DFT results

[HSE] W4Se5Te3 (P3m1): calculated energy gap = 0.4 eV
[r²SCAN+rVV10] Si₂H₄O₂SSe (#7): average nearest-neighbor distance at the 2-coordinate Si site = 1.473 Å